Simulation summary

compound & space group & system & method & remark & result \\
\hline
WMoSSe$_3$ & Pmn2$_1$ & freestanding sheet, number of layers: 3 & PBE+D3(BJ) & - & mean nearest-neighbour (NN) spacing 2.469 Å; vertical height h between the lowest and highest atoms 16.07 Å; average interlayer spacing 6.332 Å \\
(001)-oriented W$_2$MoSi$_6$ surface & C222 & film 19.8 angstroms in thickness & DFT (r2SCAN) & - & mean nearest-neighbour (NN) spacing 2.518 Å; z$_{max}$ − z$_{min}$ of the slab's atomic positions 17.69 Å; shortest interatomic distance 2.433 Å \\
(11$\bar{2}$0)-oriented In$_2$PAs surface & R$\bar{3}$m & film 7.8 angstroms in thickness & DFT (PBEsol) & - & mean nearest-neighbour (NN) spacing 2.641 Å; z$_{max}$ − z$_{min}$ of the slab's atomic positions 6.108 Å; shortest interatomic distance 2.605 Å \\
LaCuAl3 & I4mm & (100) surface, 4.3 Å film & DFT (PBE) & - & mean nearest-neighbour (NN) spacing 2.622 Å; z$_{max}$ − z$_{min}$ of the slab's atomic positions 2.351 Å; shortest interatomic distance 2.451 Å \\
(11$\bar{2}$0)-oriented PtSTe surface & P3m1 & film 7.7 angstroms in thickness & DFT (PBEsol) & - & mean nearest-neighbour (NN) spacing 2.431 Å; z$_{max}$ − z$_{min}$ of the slab's atomic positions 6.087 Å; shortest interatomic distance 2.283 Å \\
W2AlSi3 & P4mm & (110) surface, 6.9 Å film & DFT (PBE) & - & mean nearest-neighbour (NN) spacing 2.579 Å; z$_{max}$ − z$_{min}$ of the slab's atomic positions 4.677 Å; shortest interatomic distance 2.490 Å \\
(100)-oriented MnP-type nickel monosilicide surface & - & film 5.1 angstroms in thickness & DFT (PBE) & - & mean nearest-neighbour (NN) spacing 2.280 Å; z$_{max}$ − z$_{min}$ of the slab's atomic positions 4.172 Å; shortest interatomic distance 2.266 Å \\
CeLaTe6 & Amm2 & sheet, 1 layer & PBE+D3(BJ) & - & mean nearest-neighbour (NN) spacing 3.167 Å; vertical height h between the lowest and highest atoms 9.197 Å; a-axis lattice constant 4.386 Å \\
BaCr2As2 & I4/mmm & (101) surface, 11.8 Å film & DFT (PBE) & not the ground state & mean nearest-neighbour (NN) spacing 2.623 Å; z$_{max}$ − z$_{min}$ of the slab's atomic positions 10.55 Å; shortest interatomic distance 2.424 Å \\
(11$\bar{2}$0)-oriented BaHfN$_2$ surface & R3m & film 9.1 angstroms in thickness & DFT (PBEsol) & - & mean nearest-neighbour (NN) spacing 2.128 Å; z$_{max}$ − z$_{min}$ of the slab's atomic positions 8.300 Å; shortest interatomic distance 1.944 Å \\
(11$\bar{2}$0)-oriented Cd$_4$S$_3$Se surface & P3m1 & film 10.6 angstroms in thickness & DFT (PBE) & - & mean nearest-neighbour (NN) spacing 2.536 Å; z$_{max}$ − z$_{min}$ of the slab's atomic positions 9.151 Å; shortest interatomic distance 2.463 Å \\
(010)-oriented Li$_2$ScBiS$_4$ surface & C2/m & film 9.4 angstroms in thickness & DFT (PBEsol) & - & mean nearest-neighbour (NN) spacing 2.477 Å; z$_{max}$ − z$_{min}$ of the slab's atomic positions 7.973 Å; shortest interatomic distance 2.332 Å \\
(11$\bar{2}$0)-oriented GaAl$_2$AsSb$_2$ surface & P3m1 & film 6.4 angstroms in thickness & DFT (PBE) & - & mean nearest-neighbour (NN) spacing 2.578 Å; z$_{max}$ − z$_{min}$ of the slab's atomic positions 4.977 Å; shortest interatomic distance 2.450 Å \\
rutile ZnF2 & P42/mnm & (001) surface, 6.3 Å film & DFT (PBE) & - & mean nearest-neighbour (NN) spacing 1.948 Å; z$_{max}$ − z$_{min}$ of the slab's atomic positions 4.961 Å; shortest interatomic distance 1.907 Å \\
(001)-oriented TiPt$_8$ surface & I4/mmm & film 7.9 angstroms in thickness & DFT (PBE) & - & mean nearest-neighbour (NN) spacing 2.684 Å; z$_{max}$ − z$_{min}$ of the slab's atomic positions 5.861 Å; shortest interatomic distance 2.631 Å \\
(11$\bar{2}$0)-oriented Cd$_2$SeTe surface & P3m1 & film 6.7 angstroms in thickness & DFT (PBEsol) & - & mean nearest-neighbour (NN) spacing 2.640 Å; z$_{max}$ − z$_{min}$ of the slab's atomic positions 5.005 Å; shortest interatomic distance 2.570 Å \\
(001)-oriented FePdSi$_2$ surface & P2$_1$ & film 4.7 angstroms in thickness & DFT (PBE) & doubtful & mean nearest-neighbour (NN) spacing 2.354 Å; z$_{max}$ − z$_{min}$ of the slab's atomic positions 3.083 Å; shortest interatomic distance 2.311 Å \\
(10$\bar{1}$0)-oriented Zr$_2$AlN MAX phase surface & - & film 14.0 angstroms in thickness & DFT (PBEsol) & - & mean nearest-neighbour (NN) spacing 2.388 Å; z$_{max}$ − z$_{min}$ of the slab's atomic positions 12.52 Å; shortest interatomic distance 2.180 Å \\
(100)-oriented TaNbRu$_2$ surface & P2/m & film 9.0 angstroms in thickness & DFT (PBEsol) & - & mean nearest-neighbour (NN) spacing 2.624 Å; z$_{max}$ − z$_{min}$ of the slab's atomic positions 6.849 Å; shortest interatomic distance 2.545 Å \\
MgW & - & (100)-cut slab, thickness of about 12 Å, with substitution of the outermost Mg by In & DFT (PBE) & - & mean nearest-neighbour (NN) spacing 2.710 Å; vertical height h between the lowest and highest atoms 10.57 Å; substituent–host nearest-neighbor distance in the film 2.893 Å \\
Mg2SnSiN4 & I-4 & (100) surface, 7.1 Å film & DFT (PBEsol) & - & mean nearest-neighbour (NN) spacing 1.855 Å; z$_{max}$ − z$_{min}$ of the slab's atomic positions 6.341 Å; shortest interatomic distance 1.708 Å \\
(10$\bar{1}$0)-oriented wurtzite indium antimonide surface & P6$_3$mc & film 4.0 angstroms in thickness & DFT (r2SCAN) & - & mean nearest-neighbour (NN) spacing 2.811 Å; z$_{max}$ − z$_{min}$ of the slab's atomic positions 2.206 Å; shortest interatomic distance 2.811 Å \\
Ni2SiGe & Pmc21 & (010) surface, 11.3 Å film & DFT (PBEsol) & - & mean nearest-neighbour (NN) spacing 2.281 Å; z$_{max}$ − z$_{min}$ of the slab's atomic positions 9.921 Å; shortest interatomic distance 2.212 Å \\
(110)-oriented Ti$_2$Cd surface & I4/mmm & film 4.1 angstroms in thickness & DFT (PBE) & - & mean nearest-neighbour (NN) spacing 2.773 Å; z$_{max}$ − z$_{min}$ of the slab's atomic positions 2.150 Å; shortest interatomic distance 2.682 Å \\
PbSnS$_2$ & P2$_1$/m & freestanding sheet, number of layers: 3 & rev-vdW-DF2 & - & mean nearest-neighbour (NN) spacing 2.674 Å; vertical height h between the lowest and highest atoms 14.45 Å; average interlayer spacing 5.780 Å \\
(100)-oriented CuIn$_2$PS$_2$ surface & I$\bar{4}$m2 & film 6.0 angstroms in thickness & DFT (PBEsol) & - & mean nearest-neighbour (NN) spacing 2.375 Å; z$_{max}$ − z$_{min}$ of the slab's atomic positions 4.622 Å; shortest interatomic distance 2.229 Å \\
(10$\bar{1}$0)-oriented vanadium aluminum carbide MAX phase surface & - & film 12.5 angstroms in thickness & DFT (PBEsol) & - & mean nearest-neighbour (NN) spacing 2.155 Å; z$_{max}$ − z$_{min}$ of the slab's atomic positions 11.50 Å; shortest interatomic distance 1.935 Å \\
demicheleite-(I) (bismuth sulfoiodide) & - & (010) face, film 4.2 angstroms in thickness & DFT (r2SCAN) & - & mean nearest-neighbour (NN) spacing 2.730 Å; z$_{max}$ − z$_{min}$ of the slab's atomic positions 3.372 Å; shortest interatomic distance 2.527 Å \\
(010)-oriented In$_5$Sn surface & C2/m & film 5.1 angstroms in thickness & DFT (PBEsol) & - & mean nearest-neighbour (NN) spacing 3.016 Å; z$_{max}$ − z$_{min}$ of the slab's atomic positions 3.437 Å; shortest interatomic distance 2.983 Å \\
ZnIn2S4 & P63mc & sheet, 1 layer & r2SCAN+D3(BJ) & - & mean nearest-neighbour (NN) spacing 2.408 Å; vertical height h between the lowest and highest atoms 9.455 Å; a-axis lattice constant 3.870 Å \\
(110)-oriented LiIrGa$_2$ surface & Fm$\bar{3}$m & film 6.4 angstroms in thickness & DFT (r2SCAN) & - & mean nearest-neighbour (NN) spacing 2.569 Å; z$_{max}$ − z$_{min}$ of the slab's atomic positions 4.860 Å; shortest interatomic distance 2.515 Å \\
(010)-oriented orthorhombic tungsten diphosphide surface & - & film 22.3 angstroms in thickness & DFT (PBEsol) & - & mean nearest-neighbour (NN) spacing 2.273 Å; z$_{max}$ − z$_{min}$ of the slab's atomic positions 21.31 Å; shortest interatomic distance 2.150 Å \\